| Crystal | Space group | System | Functional | Result |
|---|---|---|---|---|
| Li$_7$N$_2$Br | #187 | - | r2SCAN+rVV10 | density 2.09 g/cm³; cohesive energy 2.96 eV/atom |
| Ni$_4$GaAs (nickel gallium arsenide) | #31 | no spin | r2SCAN | density 9.02 g/cm³; cohesive energy 4.31 eV/atom; states at Fermi level 0.563 per eV per atom |